Relaxed structures from a DFT study of an In vacancy near the interface of HfO2 on In-terminated InAs(001)

They can include metastable forms and reference structures, such as a clean host or a free molecule. Learned potentials proposed many of the starting structures, and made any amorphous part.

A periodic cell (As40H2Hf42In47O95, charge -1), relaxed in r2SCAN:
226
Lattice="12.2171 0 0 0 12.2171 0 -0.5656 0.4822 28.2393" pbc="T T T"
O 1.061 0.679 0.076
In 5.914 3.285 0.248
In 8.649 6.923 0.402
In 0.24 2.667 0.485
In 9.337 11.94 0.456
In 2.682 6.471 0.825
In 2.921 12.188 0.885
As 7.44 4.893 1.71
As 10.712 7.903 1.666
As 10.449 1.652 1.819
As 7.383 10.802 1.779
As 4.49 8.02 1.874
As 4.603 1.651 1.962
As 1.111 4.696 1.973
As 1.286 10.61 2.122
In 2.898 3.241 3.308
In 9.056 3.415 3.332
In 5.92 6.329 3.328
In 9.074 9.25 3.272
In 11.979 0.124 3.396
In 6.046 0.116 3.508
In 2.869 9.167 3.638
As 10.778 5.015 4.545
As 1.146 7.477 4.672
As 1.355 1.694 4.844
As 7.557 1.767 4.869
As 4.385 4.788 4.859
As 7.525 7.782 4.858
As 10.478 10.8 4.915
As 4.453 10.836 4.975
In 11.964 3.334 6.236
In 9.116 6.154 6.271
In -0.081 9.179 6.274
In 2.863 0.176 6.407
In 9.001 0.167 6.425
In 5.935 3.249 6.367
In 2.779 6.314 6.361
In 6.012 9.284 6.441
As 4.378 1.738 7.905
As 10.58 1.714 7.858
As 1.298 4.749 7.916
As 7.464 4.796 7.866
As 4.402 7.766 7.895
As 10.519 7.766 7.865
As 1.367 10.776 7.865
As 7.506 10.836 7.979
In 9.018 3.246 9.33
In 5.884 0.16 9.398
In 2.836 3.253 9.446
In 5.918 6.274 9.446
In 2.903 9.292 9.444
In -0.17 12.307 9.358
In 12.025 6.312 9.467
In 9.039 9.237 9.476
As 7.47 1.723 10.805
As 1.29 1.663 10.897
As 4.319 4.831 10.995
As 10.428 4.801 10.956
As 1.346 7.834 11.044
As 7.43 7.774 11.031
As 10.66 10.71 10.967
As 4.438 10.808 10.968
In 8.946 12.251 12.186
In 5.995 3.305 12.315
In 11.933 3.19 12.376
In 2.838 12.351 12.376
In 2.802 6.33 12.643
In 8.931 6.266 12.607
In 5.978 9.35 12.607
In -0.012 9.359 12.759
As 4.507 1.67 13.675
As 10.221 1.69 13.727
As 1.245 4.585 14.018
As 7.75 10.786 13.954
As 7.339 4.691 14.135
As 10.584 7.654 14.171
As 4.298 7.962 14.176
As 1.511 11.07 14.241
In 6.02 12.349 15.118
In 3.092 3.159 15.24
In 11.812 0.439 15.316
In 8.52 2.72 15.502
In 11.523 5.536 15.515
In 5.592 6.103 15.493
In 9.441 9.388 15.78
In 3.225 9.733 15.946
O 11.068 10.806 16.044
O 10.064 4.139 16.13
O 3.908 4.915 16.055
O 5.15 10.818 16.223
O 6.684 1.7 16.446
O 2.711 1.707 16.614
O -0.153 2.015 16.785
H 8.154 9.333 16.927
O 9.418 1.699 17.19
O 1.551 9.267 17.31
O 5.598 6.353 17.646
O 8.415 6.551 17.647
O 10.861 8.373 17.553
O 11.776 5.379 17.688
Hf -0.269 10.14 17.745
Hf 10.696 3.232 17.834
O 4.111 9.069 17.813
Hf 1.441 1.706 18.032
Hf 3.845 5.306 18.065
Hf 5.665 10.379 18.182
Hf 5.828 1.829 18.277
O 4.683 3.374 18.288
O 0.767 11.956 18.291
O 2.259 3.931 18.542
Hf 10.221 6.729 18.497
O 7.513 11.413 18.533
O 4.887 12.301 18.49
O 10.1 10.902 18.615
O 2.274 6.555 18.697
Hf 9.066 0.506 18.81
Hf 7.061 6.818 18.995
O 6.889 8.898 19.006
O 9.736 4.61 19.148
Hf 2.558 8.69 19.087
O 0.094 3.099 19.21
O 7.544 2.044 19.269
Hf 0.745 5.17 19.448
O 10.015 2.137 19.648
O 2.587 1.316 19.682
O 0.442 9.622 19.677
Hf 8.619 9.971 19.732
O 2.873 10.612 19.748
O 9.008 7.792 19.853
O 4.341 5.132 20.034
O 11.739 6.88 19.963
O 7.213 5.082 20.056
Hf 3.457 3.236 20.233
O 4.311 7.931 20.181
O 5.307 10.469 20.241
Hf 8.453 3.521 20.328
O 5.036 1.913 20.415
Hf 1.197 11.503 20.427
Hf 4.213 12.146 20.459
O 11.712 12.536 20.581
O 8.983 11.862 20.749
O 2.12 4.913 20.988
Hf 11.516 2.392 21.118
O 1.815 7.873 21.114
O 10.201 9.547 21.24
Hf -0.083 8.427 21.277
O -0.312 4.56 21.393
Hf 3.436 6.521 21.407
O 6.855 7.314 21.456
Hf 5.593 8.918 21.496
O 7.649 9.777 21.689
O 1.202 2.53 21.841
O 2.622 12.185 21.828
O 5.789 12.36 21.889
O 6.954 3.301 22.018
O 9.709 3.254 21.99
O 8.855 5.859 22.028
Hf 8.855 7.962 22.014
Hf 10.549 11.524 22.099
O 0.38 10.454 22.169
O 3.711 2.924 22.27
Hf 6.873 5.317 22.323
O 4.962 5.608 22.483
Hf 5.491 1.972 22.591
O 10.838 7.451 22.645
O 11.147 1.183 22.712
Hf 10.534 5.104 22.826
O 4.212 8.059 22.773
Hf 1.386 4.491 22.894
Hf 2.297 1.468 23.243
O 5.562 10.116 23.229
Hf 7.13 11.421 23.163
O 2.705 5.901 23.309
O 9.015 12.262 23.422
O 0.055 5.64 23.858
Hf 9.821 1.949 24.019
O 8.576 8.086 23.963
O 4.081 1.057 24.067
O 6.678 1.065 24.08
O 10.824 10.631 24.052
O 11.066 3.519 24.151
O 0.972 0.423 24.337
O 1.857 3.181 24.317
O 6.78 5.387 24.319
Hf 4.528 6.153 24.413
Hf 0.703 10.583 24.396
Hf 4.237 9.259 24.56
O 9.79 5.771 24.654
O 0.365 8.579 24.707
O 2.727 10.597 24.7
O 8.338 3.046 24.849
Hf 10.571 7.825 24.812
O 7.734 10.557 24.964
O 5.736 7.829 25.059
O 3.17 7.652 25.267
O 4.105 4.56 25.413
O 10.641 0.943 25.54
Hf 7.444 8.603 25.721
Hf 9.594 11.21 25.664
Hf 11.511 4.794 25.771
Hf 6.99 1.835 25.943
Hf 8.222 4.894 25.892
O 9.684 9.143 26.04
O 5.029 10.427 26.049
Hf 3.903 12.259 25.987
Hf 1.334 7.346 26.122
O 1.328 5.315 26.227
Hf 0.364 0.992 26.304
Hf 2.529 3.671 26.288
O 11.497 6.819 26.264
O 0.231 11.103 26.34
O 2.427 1.459 26.381
O 8.221 0.511 26.643
O 0.215 3.095 26.62
O 8.06 6.79 26.594
O 5.276 1.243 26.68
O 6.866 3.646 26.947
O 9.908 4.405 26.901
H 2.845 6.692 27.462
O 6.911 8.93 27.657
O 10.094 11.19 27.673
O 1.002 8.437 27.751
O 3.492 11.483 27.843
O 3.386 3.995 27.99
In -0.421 9.986 28.205
In 5.156 10.085 28.225

A periodic cell (As40H2Hf42In47O95, charge -1), relaxed in r2SCAN:
226
Lattice="12.2171 0 0 0 12.2171 0 -0.5656 0.4822 28.2393" pbc="T T T"
In 5.955 3.325 0.306
In 11.789 3.198 0.356
In 9.314 11.896 0.508
In 8.583 7.181 0.586
In 2.897 12.187 0.904
In 2.418 7.147 1
As 7.535 4.857 1.739
As 4.676 8.056 1.839
As 7.304 10.872 1.775
As 10.454 1.56 1.875
As 4.541 1.682 1.927
As 1.374 10.568 2.297
As 0.498 4.393 2.562
As 0.386 6.859 2.601
In 8.785 8.989 2.985
In 2.81 3.223 3.199
In 5.928 6.215 3.333
In 9.02 3.312 3.397
In 12.007 0.08 3.481
In 5.989 0.178 3.474
In 3.197 9.259 3.657
As 1.422 7.603 4.75
As 10.332 10.594 4.656
As 4.37 4.652 4.804
As 10.627 4.875 4.762
As 1.346 1.667 4.888
As 7.536 1.697 4.916
As 7.448 7.703 4.898
As 4.541 10.922 5.109
In 11.941 9.14 6.191
In 11.91 3.194 6.301
In 8.975 12.196 6.329
In 5.893 3.155 6.381
In 2.828 6.057 6.388
In 8.96 6.076 6.361
In 2.785 0.133 6.452
In 6.002 9.229 6.484
As 10.503 1.548 7.846
As 1.282 10.652 7.808
As 4.332 1.672 7.943
As 7.353 4.703 7.948
As 4.338 7.691 7.874
As 10.468 7.693 7.87
As 1.239 4.656 7.953
As 7.503 10.764 8.012
In 8.977 3.143 9.31
In 12.011 12.206 9.345
In 2.84 9.217 9.418
In 5.867 12.321 9.398
In 2.81 3.197 9.474
In 5.838 6.231 9.477
In 11.999 6.271 9.471
In 9.037 9.185 9.498
As 7.442 1.658 10.828
As 1.251 1.585 10.884
As 10.398 4.729 10.928
As 4.398 10.738 10.938
As 4.272 4.781 11.036
As 7.402 7.722 11.03
As 10.644 10.653 11.005
As 1.314 7.784 11.06
In 8.941 12.213 12.199
In 5.977 3.264 12.318
In 11.914 3.14 12.358
In 2.823 12.299 12.355
In 8.919 6.215 12.587
In 5.947 9.301 12.59
In 2.77 6.293 12.662
In -0.02 9.321 12.78
As 4.477 1.633 13.668
As 10.21 1.659 13.737
As 1.216 4.546 14.016
As 7.701 10.763 13.951
As 7.314 4.669 14.132
As 10.555 7.629 14.164
As 4.28 7.929 14.186
As 1.515 11.038 14.244
In 5.994 12.341 15.131
In 3.087 3.153 15.228
In 11.825 0.419 15.31
In 8.515 2.727 15.49
In 11.513 5.534 15.513
In 5.583 6.083 15.511
In 9.403 9.413 15.719
In 3.23 9.709 15.952
O 11.073 10.772 16.009
O 10.06 4.141 16.13
O 3.905 4.891 16.082
O 5.13 10.816 16.249
O 6.659 1.692 16.454
O 2.728 1.715 16.624
O -0.157 1.999 16.79
H 8.213 9.297 16.961
O 9.405 1.721 17.175
O 1.568 9.247 17.309
O 10.889 8.347 17.567
O 11.775 5.368 17.692
O 5.604 6.332 17.668
O 8.409 6.536 17.658
Hf -0.271 10.108 17.718
Hf 10.696 3.234 17.83
O 4.124 9.043 17.827
Hf 1.446 1.704 18.027
Hf 3.859 5.285 18.094
Hf 5.655 10.373 18.203
Hf 5.819 1.82 18.284
O 4.678 3.363 18.327
O 0.791 11.942 18.261
Hf 10.218 6.718 18.497
O 7.511 11.405 18.485
O 4.889 12.296 18.529
O 2.263 3.92 18.576
O 10.106 10.898 18.561
O 2.286 6.545 18.703
Hf 9.058 0.5 18.77
Hf 7.067 6.819 19.013
O 6.897 8.894 18.996
Hf 2.567 8.683 19.096
O 0.093 3.105 19.204
O 9.73 4.601 19.157
O 7.533 2.04 19.275
Hf 0.753 5.177 19.449
O 10.012 2.129 19.645
O 2.576 1.276 19.683
O 0.466 9.627 19.654
Hf 8.633 9.966 19.695
O 2.907 10.595 19.773
O 9.005 7.773 19.859
O 11.744 6.874 19.963
O 4.338 5.115 20.077
O 7.222 5.088 20.1
O 4.332 7.935 20.221
Hf 3.426 3.228 20.278
Hf 8.452 3.508 20.329
O 5.346 10.473 20.277
Hf 1.222 11.527 20.372
O 5.014 1.917 20.465
Hf 4.238 12.14 20.5
O 11.732 12.56 20.544
O 8.992 11.846 20.663
O 2.117 4.954 21.008
Hf 11.539 2.394 21.101
O 1.824 7.877 21.115
O 10.217 9.551 21.177
Hf -0.08 8.433 21.25
O -0.306 4.558 21.408
Hf 3.452 6.533 21.438
O 6.874 7.33 21.486
Hf 5.609 8.93 21.544
O 7.673 9.792 21.711
O 1.269 2.564 21.778
O 2.629 12.193 21.839
O 5.799 12.379 21.947
O 9.718 3.252 21.994
Hf 8.871 7.997 22.02
Hf 10.526 11.546 22.034
O 6.978 3.312 22.06
O 8.873 5.879 22.06
O 0.383 10.473 22.121
O 3.727 2.975 22.327
Hf 6.905 5.335 22.348
O 5.002 5.652 22.528
Hf 5.507 1.993 22.632
O 10.851 7.47 22.637
O 11.214 1.191 22.708
Hf 10.548 5.119 22.828
O 4.203 8.074 22.829
Hf 1.406 4.509 22.906
Hf 2.316 1.496 23.215
Hf 7.147 11.44 23.241
O 8.983 12.372 23.236
O 2.725 5.914 23.342
O 5.569 10.125 23.262
O 0.065 5.672 23.839
Hf 9.783 1.98 23.929
O 10.728 10.594 23.917
O 8.606 8.067 23.977
O 4.085 1.073 24.078
O 6.705 1.11 24.148
O 11.083 3.538 24.15
O 1.052 0.418 24.332
O 1.766 3.168 24.347
Hf 0.658 10.582 24.264
O 6.863 5.42 24.372
Hf 4.549 6.196 24.446
Hf 4.236 9.291 24.601
O 9.838 5.78 24.713
O 0.376 8.577 24.666
O 2.641 10.501 24.706
Hf 10.597 7.841 24.814
O 8.416 3.094 24.933
O 7.839 10.59 24.975
O 5.773 7.868 25.085
O 4.181 4.526 25.353
O 3.223 7.632 25.408
O 10.607 1.013 25.474
Hf 11.622 4.826 25.722
Hf 7.512 8.632 25.736
Hf 9.764 11.211 25.751
Hf 8.227 4.983 25.935
Hf 7.079 1.867 26.004
O 5.023 10.552 26.004
O -0.164 11.139 26.043
Hf 3.934 12.381 26.011
O 1.4 5.355 26.13
O 9.716 9.124 26.052
Hf 0.367 1.151 26.167
Hf 1.335 7.456 26.161
Hf 2.618 3.739 26.301
O 11.563 6.839 26.288
O 2.462 1.585 26.4
O 8.287 0.508 26.691
O 5.322 1.318 26.721
O 8.087 6.844 26.738
O 0.177 3.129 26.782
O 6.94 3.692 26.994
O 10.019 4.488 27.007
O 1.07 8.856 27.579
O 6.905 9.068 27.611
O 10.098 11.102 27.803
O 3.464 11.521 27.823
H 2.148 6.516 27.898
O 0.521 0.524 28.006
O 3.473 4.157 27.967
In -0.075 10.593 28.113
In 5.18 10.219 28.185

A periodic cell (As40H2Hf42In47O95, net moment 1 μB), relaxed in r2SCAN:
226
Lattice="12.2171 0 0 0 12.2171 0 -0.5656 0.4822 28.2393" pbc="T T T"
In 5.934 3.335 0.287
In 11.68 3.183 0.364
In 9.287 11.872 0.48
In 8.581 7.19 0.556
In 2.878 12.207 0.881
In 2.419 7.166 0.988
As 7.545 4.839 1.72
As 4.685 8.047 1.824
As 7.273 10.893 1.768
As 10.454 1.498 1.883
As 4.458 1.741 1.941
As 1.396 10.544 2.276
As 0.427 4.535 2.606
As 0.392 6.98 2.635
In 8.78 9.001 2.946
In 8.968 3.218 3.34
In 5.925 6.185 3.301
In 5.943 0.211 3.45
In 2.736 3.188 3.36
In 12.019 12.232 3.475
In 3.235 9.27 3.646
As 10.723 4.673 4.659
As 10.329 10.567 4.652
As 4.373 4.661 4.819
As 1.463 7.644 4.779
As 7.474 7.675 4.845
As 1.346 1.562 4.939
As 7.519 1.673 4.917
As 4.595 10.898 5.107
In 11.984 9.176 6.202
In 9.086 6.129 6.264
In 8.979 12.175 6.319
In 11.963 3.099 6.363
In 5.918 3.167 6.386
In 2.845 6.065 6.412
In 6.05 9.193 6.481
In 2.865 12.305 6.491
As 1.318 10.653 7.833
As 10.493 1.51 7.865
As 7.458 4.725 7.861
As 4.371 7.685 7.877
As 10.53 7.69 7.855
As 4.374 1.678 7.951
As 1.26 4.64 7.953
As 7.524 10.743 8.01
In 8.99 3.146 9.312
In 5.908 6.214 9.439
In 2.872 9.202 9.437
In -0.183 12.197 9.367
In 5.895 12.308 9.407
In 2.835 3.188 9.485
In 12.025 6.25 9.484
In 9.058 9.162 9.493
As 7.463 1.654 10.825
As 1.27 1.583 10.889
As 10.413 4.721 10.929
As 4.419 10.734 10.943
As 4.319 4.782 11.006
As 7.425 7.71 11.026
As 10.662 10.631 11.001
As 1.335 7.771 11.061
In 8.959 12.198 12.198
In 5.991 3.253 12.318
In 11.93 3.135 12.365
In 2.84 12.293 12.362
In 8.935 6.207 12.595
In 5.969 9.295 12.594
In 2.806 6.282 12.655
In -0.003 9.307 12.788
As 4.49 1.629 13.67
As 10.219 1.654 13.732
As 1.238 4.542 14.009
As 7.722 10.753 13.953
As 7.321 4.664 14.13
As 10.57 7.62 14.166
As 4.296 7.927 14.183
As 1.522 11.035 14.244
In 6.01 12.333 15.129
In 3.102 3.148 15.233
In 11.828 0.42 15.314
In 8.521 2.726 15.488
In 11.533 5.526 15.51
In 5.592 6.081 15.514
In 9.425 9.39 15.746
In 3.233 9.709 15.953
O 11.08 10.773 16.009
O 10.071 4.139 16.121
O 3.91 4.892 16.081
O 5.134 10.815 16.245
O 6.661 1.69 16.451
O 2.732 1.714 16.628
O -0.156 2.002 16.79
H 8.194 9.303 16.948
O 9.406 1.724 17.174
O 1.565 9.252 17.309
O 10.875 8.357 17.558
O 11.775 5.373 17.69
O 5.602 6.336 17.668
O 8.407 6.542 17.653
Hf -0.268 10.119 17.721
Hf 10.696 3.238 17.829
O 4.12 9.048 17.829
Hf 1.446 1.71 18.028
Hf 3.856 5.289 18.093
Hf 5.653 10.378 18.202
Hf 5.816 1.823 18.279
O 4.676 3.367 18.328
O 0.785 11.947 18.263
Hf 10.215 6.722 18.492
O 7.506 11.411 18.487
O 4.884 12.301 18.529
O 2.26 3.923 18.576
O 10.1 10.904 18.561
O 2.283 6.548 18.706
Hf 9.054 0.506 18.769
Hf 7.066 6.826 19.01
O 6.893 8.899 18.995
Hf 2.563 8.688 19.097
O 0.089 3.111 19.207
O 9.724 4.605 19.152
O 7.527 2.045 19.273
Hf 0.751 5.182 19.449
O 10.007 2.134 19.646
O 2.567 1.28 19.689
O 0.46 9.632 19.656
Hf 8.628 9.971 19.695
O 2.9 10.599 19.777
O 9.001 7.776 19.858
O 11.738 6.878 19.96
O 4.331 5.12 20.078
O 7.218 5.093 20.1
O 4.323 7.94 20.225
Hf 3.423 3.234 20.277
Hf 8.448 3.512 20.326
O 5.34 10.477 20.278
Hf 1.216 11.534 20.374
O 5.008 1.922 20.468
Hf 4.232 12.144 20.499
O 11.724 12.564 20.547
O 8.984 11.853 20.668
O 2.11 4.954 21.011
Hf 11.531 2.398 21.103
O 1.815 7.88 21.119
Hf -0.088 8.436 21.248
O 10.21 9.555 21.178
O -0.314 4.564 21.416
Hf 3.44 6.537 21.438
O 6.867 7.336 21.481
Hf 5.6 8.934 21.544
O 7.665 9.797 21.713
O 1.255 2.57 21.787
O 2.622 12.198 21.845
O 5.787 12.384 21.95
O 9.709 3.255 21.998
Hf 8.865 8 22.016
Hf 10.52 11.55 22.034
O 6.97 3.317 22.057
O 8.864 5.884 22.065
O 0.376 10.481 22.124
O 3.714 2.979 22.331
Hf 6.894 5.341 22.332
O 4.992 5.657 22.526
Hf 5.497 2.002 22.628
O 10.843 7.473 22.639
O 11.204 1.195 22.712
Hf 10.538 5.122 22.833
O 4.194 8.076 22.835
Hf 1.396 4.513 22.911
Hf 2.305 1.501 23.213
Hf 7.138 11.443 23.227
O 2.716 5.917 23.347
O 5.561 10.129 23.264
O 8.98 12.367 23.252
O 0.053 5.674 23.85
Hf 9.77 1.986 23.926
O 10.723 10.589 23.917
O 8.597 8.07 23.976
O 4.072 1.086 24.088
O 6.696 1.118 24.142
O 11.068 3.543 24.165
O 1.049 0.428 24.346
Hf 0.654 10.591 24.261
O 1.744 3.169 24.361
O 6.848 5.434 24.366
Hf 4.545 6.204 24.442
Hf 4.226 9.297 24.599
O 9.825 5.785 24.72
O 0.37 8.584 24.673
O 2.631 10.506 24.707
Hf 10.588 7.845 24.811
O 8.405 3.104 24.937
O 7.827 10.596 24.97
O 5.762 7.877 25.088
O 4.184 4.529 25.353
O 3.216 7.635 25.418
O 10.595 1.022 25.477
Hf 11.606 4.831 25.731
Hf 7.503 8.645 25.722
Hf 9.753 11.214 25.729
Hf 8.198 4.996 25.918
Hf 7.06 1.876 25.995
O 9.705 9.128 26.047
O 5.01 10.568 26.002
O -0.171 11.151 26.039
Hf 3.919 12.397 26.01
O 1.391 5.354 26.127
Hf 0.347 1.168 26.173
Hf 1.322 7.458 26.15
Hf 2.621 3.751 26.293
O 11.552 6.843 26.293
O 2.445 1.601 26.428
O 8.27 0.517 26.681
O 5.305 1.334 26.73
O 8.069 6.853 26.738
O 0.132 3.146 26.838
O 6.916 3.704 26.985
O 9.99 4.511 27.021
O 1.074 8.858 27.578
O 6.903 9.086 27.605
O 10.084 11.095 27.79
O 3.454 11.53 27.826
H 2.043 6.459 27.944
O 0.49 0.529 28.011
O 3.455 4.19 27.97
In -0.087 10.596 28.096
In 5.173 10.231 28.166

A periodic cell (As40H2Hf42In47O95, net moment 1 μB), relaxed in r2SCAN:
226
Lattice="12.2171 0 0 0 12.2171 0 -0.5656 0.4822 28.2393" pbc="T T T"
O 1.093 0.617 0.085
In 5.926 3.223 0.231
In 8.617 6.912 0.387
In 9.376 11.967 0.449
In 0.36 2.65 0.5
In 2.643 6.423 0.819
In 2.939 12.173 0.883
As 10.636 8.04 1.594
As 7.443 4.906 1.717
As 10.55 1.662 1.827
As 4.598 7.915 1.752
As 7.404 10.858 1.759
As 4.597 1.658 1.969
As 1.048 4.711 1.988
As 1.243 10.538 2.185
In 2.902 3.287 3.218
In 9.224 3.548 3.221
In 9.007 9.318 3.268
In 3.374 9.606 3.251
In 5.956 6.314 3.399
In 11.997 0.147 3.492
In 6.206 0.285 3.464
As 0.367 6.924 4.504
As 1.398 1.733 4.844
As 4.316 4.818 4.841
As 7.681 1.952 4.877
As 7.528 7.809 4.885
As 10.43 10.814 4.92
As 10.828 5.072 4.965
As 4.627 11.002 5.029
In 2.491 6.232 6.199
In 11.915 8.995 6.204
In 5.877 3.271 6.341
In 2.808 0.153 6.406
In 8.959 0.19 6.424
In -0.125 3.227 6.429
In 8.998 6.279 6.471
In 5.975 9.253 6.474
As 1.285 10.648 7.729
As 4.232 7.712 7.751
As 4.352 1.717 7.887
As 10.538 1.677 7.907
As 7.388 4.765 7.908
As 1.304 4.755 8.037
As 10.443 7.802 8.035
As 7.465 10.845 7.984
In -0.177 12.216 9.311
In 8.98 3.239 9.363
In 5.789 6.291 9.386
In 2.85 9.269 9.382
In 5.843 12.373 9.402
In 2.864 3.216 9.488
In 11.982 6.306 9.549
In 8.948 9.297 9.569
As 7.435 1.705 10.815
As 1.259 1.612 10.861
As 4.381 10.78 10.93
As 4.302 4.83 11.018
As 10.386 4.779 10.991
As 7.33 7.756 11.015
As 10.648 10.716 11.002
As 1.332 7.842 11.056
In 8.927 12.257 12.201
In 5.985 3.305 12.327
In 11.915 3.149 12.363
In 2.809 12.329 12.362
In 8.87 6.272 12.6
In 5.917 9.344 12.599
In 2.767 6.323 12.655
In -0.026 9.351 12.783
As 4.483 1.656 13.656
As 10.203 1.682 13.744
As 7.714 10.768 13.937
As 1.221 4.558 14.005
As 7.321 4.686 14.148
As 10.548 7.645 14.162
As 4.264 7.954 14.184
As 1.5 11.067 14.251
In 6.002 12.347 15.109
In 3.083 3.151 15.229
In 11.801 0.432 15.323
In 8.508 2.716 15.513
In 11.502 5.524 15.504
In 5.572 6.101 15.49
In 9.422 9.392 15.768
In 3.219 9.732 15.952
O 11.054 10.797 16.044
O 10.051 4.134 16.137
O 3.894 4.905 16.055
O 5.143 10.815 16.224
O 6.677 1.694 16.44
O 2.713 1.703 16.61
O -0.156 2.012 16.786
H 8.155 9.345 16.936
O 9.416 1.693 17.197
O 1.553 9.262 17.313
O 5.598 6.34 17.644
O 8.418 6.548 17.646
O 10.864 8.367 17.554
O 11.776 5.373 17.681
Hf -0.274 10.13 17.741
Hf 10.695 3.228 17.836
O 4.117 9.062 17.815
Hf 1.443 1.706 18.026
Hf 3.847 5.292 18.065
Hf 5.671 10.372 18.179
Hf 5.831 1.823 18.276
O 4.68 3.362 18.291
O 0.769 11.953 18.286
O 2.259 3.919 18.546
Hf 10.224 6.723 18.494
O 7.518 11.408 18.539
O 4.894 12.294 18.493
O 10.106 10.902 18.624
O 2.279 6.545 18.698
Hf 9.069 0.502 18.817
Hf 7.061 6.811 18.989
O 6.894 8.89 19.005
Hf 2.564 8.683 19.085
O 0.093 3.097 19.211
O 9.74 4.606 19.154
O 7.544 2.042 19.272
Hf 0.749 5.167 19.444
O 2.581 1.294 19.68
O 10.017 2.134 19.655
O 0.446 9.625 19.675
Hf 8.624 9.965 19.731
O 2.882 10.601 19.753
O 9.016 7.788 19.856
O 4.34 5.117 20.038
O 11.746 6.875 19.96
O 7.219 5.079 20.061
Hf 3.451 3.227 20.237
O 4.323 7.919 20.181
O 5.318 10.462 20.241
Hf 8.46 3.514 20.331
O 5.033 1.907 20.419
Hf 1.209 11.513 20.405
Hf 4.223 12.136 20.459
O 11.714 12.532 20.581
O 8.983 11.858 20.763
O 2.12 4.915 20.99
Hf 11.524 2.39 21.116
O 1.825 7.872 21.111
O 10.211 9.544 21.244
Hf -0.075 8.423 21.266
O -0.307 4.556 21.401
Hf 3.44 6.516 21.405
O 6.868 7.31 21.462
Hf 5.603 8.91 21.493
O 7.661 9.768 21.689
O 1.22 2.533 21.827
O 2.632 12.182 21.83
O 5.804 12.357 21.886
O 9.717 3.245 22.002
O 6.963 3.296 22.018
O 8.867 5.854 22.033
Hf 8.87 7.956 22.009
Hf 10.563 11.522 22.094
O 0.395 10.456 22.168
O 3.72 2.923 22.278
Hf 6.881 5.316 22.315
O 4.972 5.611 22.479
Hf 5.503 1.971 22.586
O 10.852 7.447 22.645
O 11.172 1.181 22.719
Hf 10.544 5.101 22.831
O 4.219 8.061 22.777
Hf 1.393 4.493 22.898
Hf 7.15 11.417 23.143
Hf 2.309 1.471 23.227
O 5.583 10.113 23.229
O 2.717 5.899 23.314
O 9.035 12.258 23.436
O 0.064 5.642 23.868
Hf 9.837 1.949 24.014
O 8.602 8.087 23.967
O 4.088 1.056 24.073
O 6.688 1.059 24.078
O 10.847 10.629 24.053
O 11.078 3.52 24.164
O 1 0.421 24.345
O 1.856 3.174 24.32
O 6.787 5.39 24.316
Hf 4.548 6.151 24.407
Hf 0.73 10.577 24.361
Hf 4.255 9.258 24.552
O 9.801 5.772 24.66
O 0.389 8.579 24.707
O 2.746 10.594 24.694
Hf 10.595 7.822 24.807
O 8.349 3.041 24.851
O 7.757 10.555 24.958
O 5.754 7.834 25.059
O 3.193 7.648 25.275
O 4.129 4.547 25.396
O 10.663 0.939 25.538
Hf 7.468 8.603 25.699
Hf 9.613 11.209 25.651
Hf 11.517 4.789 25.783
Hf 7.007 1.826 25.936
Hf 8.232 4.892 25.883
O 9.719 9.148 26.045
O 5.051 10.451 26.033
Hf 3.915 12.272 25.971
Hf 1.355 7.336 26.109
O 1.343 5.307 26.231
Hf 0.386 0.988 26.287
Hf 2.557 3.673 26.276
O 11.516 6.818 26.265
O 0.268 11.099 26.329
O 2.449 1.467 26.399
O 8.245 0.511 26.645
O 0.23 3.079 26.636
O 8.061 6.789 26.593
O 5.291 1.244 26.691
O 9.909 4.41 26.902
O 6.879 3.637 26.953
H 2.849 6.686 27.473
O 6.94 8.951 27.643
O 1.02 8.432 27.75
O 10.135 11.2 27.682
O 3.499 11.47 27.842
O 3.411 4.028 27.98
In -0.364 9.998 28.129
In 5.219 10.137 28.181
